{"formula": "Zr4HgC2Bi", "sg": "P-6m2", "xc": "DFT-r2SCAN", "reflectance R at λ = 589 nm [%]": 53.90, "index of refraction at 589 nm": 2.422, "extinction coefficient κ (λ = 589 nm)": 3.050, "index of refraction at 193 nm": 1.829, "extinction coefficient κ (λ = 193 nm)": 2.158}
{"formula": "Mo2TaO8", "sg": "P-3m1, #164", "xc": "rev-vdW-DF2", "reflectance R at λ = 589 nm [%]": 7.479, "index of refraction at 589 nm": 1.749, "extinction coefficient κ (λ = 589 nm)": 0.070, "index of refraction at 193 nm": 1.635, "extinction coefficient κ (λ = 193 nm)": 1.171}
{"formula": "Ti2LuYO6", "sg": "P-3m1, #164", "xc": "DFT-PBEsol", "reflectance R at λ = 589 nm [%]": 16.48, "index of refraction at 589 nm": 1.181, "extinction coefficient κ (λ = 589 nm)": 0.948, "index of refraction at 193 nm": 2.498, "extinction coefficient κ (λ = 193 nm)": 1.093}
{"formula": "NbSrF6", "sg": "Fm-3m, #225", "case": "ε_[110] = -3.6%, uniaxial", "xc": "DFT-r2SCAN", "reflectance R at λ = 589 nm [%]": 2.767, "index of refraction at 589 nm": 1.399, "extinction coefficient κ (λ = 589 nm)": 0.003, "extinction coefficient κ (λ = 193 nm)": 0.005}
{"formula": "AlBPSb", "sg": "Pm, #6", "case": "under biaxial strain of -3% in the (001) plane", "xc": "PBEsol+D3(BJ)", "reflectance R at λ = 589 nm [%]": 36.49, "index of refraction at 589 nm": 3.901, "extinction coefficient κ (λ = 589 nm)": 0.742, "index of refraction at 193 nm": 1.262, "extinction coefficient κ (λ = 193 nm)": 2.764}
{"formula": "ordered HfTa3Si0.5Ge1.5", "sg": "C2, #5", "xc": "DFT-PBEsol", "reflectance R at λ = 589 nm [%]": 52.25, "index of refraction at 589 nm": 3.789, "index of refraction at 193 nm": 2.689, "extinction coefficient κ (λ = 193 nm)": 2.530}
{"formula": "ordered In0.75Al0.25P0.5Sb0.5", "sg": "P3m1, #156", "case": "ε_biax = +1% in the (10-10) plane, all other strains zero", "xc": "DFT-PBEsol", "reflectance R at λ = 589 nm [%]": 41.47, "index of refraction at 589 nm": 4.363, "extinction coefficient κ (λ = 589 nm)": 1.027, "index of refraction at 193 nm": 0.865, "extinction coefficient κ (λ = 193 nm)": 2.279}
{"formula": "NiIn2O4", "sg": "Imma", "case": "on the lattice of NiGa2O4", "xc": "DFT-PBEsol", "reflectance R at λ = 589 nm [%]": 17.19, "index of refraction at 589 nm": 2.277, "extinction coefficient κ (λ = 589 nm)": 0.509, "index of refraction at 193 nm": 2.006, "extinction coefficient κ (λ = 193 nm)": 1.034}